Computed values

Task: estimate the DFT-PBEsol result for Ba2SbNbO6 (space group P4/mmm) (remark: doubtful).
Answer: electronic density of states near the Fermi level (within about 0.2 eV) 0.169 states/eV per atom

Task: estimate the DFT-PBE result for the Ta-Ru compound Ta3Ru2 (space group P4/mmm) (under biaxial strain of +1% in the (100) plane).
Answer: electronic density of states near the Fermi level (within about 0.2 eV) 0.957 states/eV per atom

Q: What does DFT-PBE give for hafnium zirconium titanium nitride (HfZrTiN3) (space group P3m1) (under biaxial strain of +0.5% in the (0001) plane)?
A: The electronic density of states near the Fermi level (within about 0.2 eV) is 0.343 states/eV per atom.

Q: What does DFT (LDA) give for nickel germanide (Ni2Ge) (space group P6_3/mmc)?
A: The electronic density of states near the Fermi level (within about 0.2 eV) is 0.574 states/eV per atom.

Task: estimate the DFT-PBEsol result for the Ti-Cu compound TiCu (space group P-6m2) (P = 1.5 GPa).
Answer: electronic density of states near the Fermi level (within about 0.2 eV) 1.051 states/eV per atom and average v_F 2.977 10⁵ m/s

Q: What does WC give for a two-dimensional (2D) nanosheet of Ti2S3Se?
A: The electronic density of states near the Fermi level (within about 0.2 eV) is 0.220 states/eV per atom.

Q: What does DFT-PBEsol give for the Rh-Cu compound RhCu2 (space group P-3m1) (constrained to the RhCo2 lattice)?
A: The electronic density of states near the Fermi level (within about 0.2 eV) is 0.752 states/eV per atom, the average v_F is 4.077 10⁵ m/s, the ħω_p (directional average) is 6.872 eV, the bare in-plane plasma frequency ω_p,ab is 7.074 eV, the intraband plasma frequency ω_p (E ∥ c) is 6.450 eV and the product of resistivity and electron mean free path, averaged over directions is 6.957 10⁻¹⁶ Ω m².

Task: estimate the GFN1-xTB (tight binding) result for a two-dimensional (2D) nanosheet of zirconium titanium selenide (ZrTiSe4).
Answer: electronic density of states near the Fermi level (within about 0.2 eV) 0.581 states/eV per atom

Task: estimate the DFT-PBEsol result for cobalt selenide (CoSe) (space group Fm-3m) (P = 3 GPa).
Answer: electronic density of states near the Fermi level (within about 0.2 eV) 1.196 states/eV per atom, average v_F 4.167 10⁵ m/s and H − H(P63/mmc) 268.3 meV/atom

Task: estimate the DFT-PBEsol result for NaGaOS (space group P3m1).
Answer: electronic density of states near the Fermi level (within about 0.2 eV) 0.307 states/eV per atom

Task: estimate the DFT-PBEsol result for LaCo2B2 (space group I4/mmm) (+0.8% biaxial strain in the (001) plane).
Answer: electronic density of states near the Fermi level (within about 0.2 eV) 0.434 states/eV per atom, strain energy per atom 1.659 meV/atom and average in-plane stress (σ_xx + σ_yy)/2 (tensile > 0) 2.634 GPa

Task: estimate the WC+SOC result for bcc In.
Answer: electronic density of states near the Fermi level (within about 0.2 eV) 0.452 states/eV per atom and average v_F 15.14 10⁵ m/s

Task: estimate the SCAN result for ruthenium nickel germanide (RuNiGe4) (space group R-3m).
Answer: electronic density of states near the Fermi level (within about 0.2 eV) 0.448 states/eV per atom

Task: estimate the RPBE result for the Ag-Ni-Cu compound AgNiCu2 (space group P4mm) (remark: doubtful).
Answer: electronic density of states near the Fermi level (within about 0.2 eV) 0.519 states/eV per atom

Q: What does DFT-PBEsol give for the Ru-Cu compound RuCu (space group R-3m)?
A: The electronic density of states near the Fermi level (within about 0.2 eV) is 1.106 states/eV per atom, the average v_F is 4.038 10⁵ m/s and the energy relative to the Cmmm phase is -114.5 meV/atom.

Q: What does DFT-PBEsol give for WMoB (space group P3m1) (on the lattice of WMoC)?
A: The electronic density of states near the Fermi level (within about 0.2 eV) is 0.384 states/eV per atom and the average v_F is 5.964 10⁵ m/s.

Q: What does rSCAN give for RbSrFe4As4 (space group C2/m)?
A: The electronic density of states near the Fermi level (within about 0.2 eV) is 0.571 states/eV per atom, the electron spin polarization in an energy window around E_F is -3.32 % and the largest single-site spin moment (m_max) is 2.303 μB.

Q: What does PBE+D3(BJ) give for AuAlO2 (space group I4mm) (at 8 GPa)?
A: The electronic density of states near the Fermi level (within about 0.2 eV) is 0.414 states/eV per atom and the average v_F is 3.109 10⁵ m/s.

Q: What does DFT-PBE give for hcp Ir (space group P6_3/mmc)?
A: The electronic density of states near the Fermi level (within about 0.2 eV) is 1.215 states/eV per atom and the average v_F is 5.163 10⁵ m/s.

Q: What does DFT-PBE give for the In-Al-Bi compound InAlBi2 (space group R-3m) (constrained to the InAlSb2 lattice)?
A: The electronic density of states near the Fermi level (within about 0.2 eV) is 0.553 states/eV per atom and the average v_F is 8.832 10⁵ m/s.

Task: estimate the vdW-DF result for RuCu3 (space group P4/mmm) (+3% shear strain between [110] and [001]).
Answer: electronic density of states near the Fermi level (within about 0.2 eV) 0.871 states/eV per atom, average v_F 3.984 10⁵ m/s, strain energy per atom 2.753 meV/atom and τ_shear 2.261 GPa

Q: What does DFT-PBE give for rock-salt YTe?
A: The electronic density of states near the Fermi level (within about 0.2 eV) is 0.605 states/eV per atom, the average v_F is 7.558 10⁵ m/s, the shear modulus (VRH average) is 21.88 GPa, the Young's modulus (Voigt–Reuss–Hill average) is 58.78 GPa, the single-crystal elastic constant C11 is 156.0 GPa and the single-crystal elastic constant C12 is 15.61 GPa.

Q: What does DFT-PBE give for NiAs-type BiNi (space group P6_3/mmc)?
A: The electronic density of states near the Fermi level (within about 0.2 eV) is 0.667 states/eV per atom.

Task: estimate the rVV10 result for WSnTe4 (space group P3m1).
Answer: electronic density of states near the Fermi level (within about 0.2 eV) 0.685 states/eV per atom

Q: What does DFT-PBE give for SrFeNSe2 (space group P4/mmm)?
A: The electronic density of states near the Fermi level (within about 0.2 eV) is 0.842 states/eV per atom, the electron spin polarization in an energy window around E_F is -35.76 % and the largest single-site spin moment (m_max) is 1.377 μB.

Task: estimate the DFT (LDA) result for CuBiNF (space group R3m) (constrained to the CuBiNH lattice) (remark: doubtful).
Answer: electronic density of states near the Fermi level (within about 0.2 eV) 0.342 states/eV per atom

Q: What does DFT-r2SCAN give for zirconium titanium silicide (ZrTiSi2) (space group Pmc2_1) (+1% uniaxial strain parallel to [001])?
A: The electronic density of states near the Fermi level (within about 0.2 eV) is 0.262 states/eV per atom.

Task: estimate the DFT-r2SCAN result for mercury bromide (HgBr) (space group I4_1/amd).
Answer: electronic density of states near the Fermi level (within about 0.2 eV) 0.616 states/eV per atom

Q: What does DFT-PBE give for lead zinc telluride (Pb2ZnTe3) (space group P-3m1) (remark: doubtful)?
A: The electronic density of states near the Fermi level (within about 0.2 eV) is 0.059 states/eV per atom.

Q: What does PBE+D3(BJ) give for SbVS4 (space group P3m1) (under biaxial strain of -1% in the (0001) plane)?
A: The electronic density of states near the Fermi level (within about 0.2 eV) is 0.481 states/eV per atom, the electron spin polarization in an energy window around E_F is 42.51 %, the largest single-site spin moment (m_max) is 1.131 μB, the strain energy per atom is 1.813 meV/atom and the average in-plane stress (σ_xx + σ_yy)/2 (tensile > 0) is -1.537 GPa.

Q: What does DFT-PBE give for SnGeSi (space group Imm2) (+3% uniaxial strain parallel to [100]) (remark: doubtful)?
A: The electronic density of states near the Fermi level (within about 0.2 eV) is 0.070 states/eV per atom.

Q: What does DFT-PBEsol give for the Pd-Bi-Sn compound Pd5BiSn (space group R3m)?
A: The electronic density of states near the Fermi level (within about 0.2 eV) is 0.519 states/eV per atom.